tetragonal Br4 Mo1 O1 (space group I4), F<sub>O</sub>, 1 in 5
functional: r2SCAN+rVV10
total magnetic moment per cell: 1 μ_B
maximum site-projected spin moment: 0.325 μ_B